When NaCrH<sub>4</sub> in P2<sub>1</sub>, monoclinic is calculated with hybrid DFT (HSE06), the mean atomic volume is 10 Å3/atom.

When Ce<sub>2</sub>Rh<sub>3</sub>Si<sub>5</sub> in Ibam, orthorhombic is calculated with DFT-PBE, the mean atomic volume is 17 Å3/atom.